According to r2SCAN+rVV10, the reaction La-O + H2O → La-OH + H-O of one molecule with one La-O bond in amorphous La2Si2O7 (at one 2.43 Å bond picked as typical, with the attacked La bonded to 8 O, and the leaving O to 1 Si and 2 La at angles of 108° and 157° to the bond, with the molecule beside it, before it reacts) (remark: a learned potential made the glass; other bonds change too) has a Bader atomic charge Q of the attacked lanthanum centre of 2.28 e, a Bader charge q(O) of the leaving atom of -1.55 e, a partial charge (Bader) on the molecule's O of -1.34 e and a net Bader charge on the transferring H of 0.64 e.

At the r2SCAN+rVV10 level, the reaction La-O + H2O → La-OH + H-O of one molecule with one La-O bond in amorphous LaAlO3 (at one 2.5 Å bond picked for a low transition state, with the attacked La bonded to 6 O, and the leaving O to 1 Al and 3 La at angles of 91°, 111° and 141° to the bond, at the transition state) (remark: a learned potential made the glass; other bonds change too; the attacked bond doesn't fully break) shows a Bader atomic charge Q of the attacked lanthanum centre of 2.16 e, a Bader charge q(O) of the leaving atom of -1.50 e, a partial charge (Bader) on the molecule's O of -1.36 e and a net Bader charge on the transferring H of 0.63 e.